First-principles data

## Sr4Te3 (space group R-3m), at 0.5 GPa
DFT-r2SCAN results
length of lattice vector a: 4.645 angstrom
lattice parameter c: 45.79 angstrom
D_calc: 4.270 g cm⁻³
mean distance to the closest neighbouring atom: 3.316 angstrom
shortest Te–neighbor distance in the first coordination shell: 3.311 angstrom
longest Te bond length in the first coordination shell: 3.328 angstrom

## chalcopyrite copper aluminum sulfide (space group I4̄2d)
DFT-HSE06 results
length of lattice vector a: 5.341 angstrom
lattice parameter c: 10.48 angstrom
D_calc: 3.438 g cm⁻³
mean distance to the closest neighbouring atom: 2.280 angstrom
shortest Al–neighbor distance in the first coordination shell: 2.262 angstrom
longest Al bond length in the first coordination shell: 2.262 angstrom
expt.: a = 5.32, c = 10.43 Å (chalcopyrite, 298 K), density = 3.47 g/cm³ (chalcopyrite)